Simulation summary

crystal & symmetry & theory & computed E_gap [eV] \\
\hline
V₂Mg₃O₅ & R3m & r²SCAN+U & 2.03 \\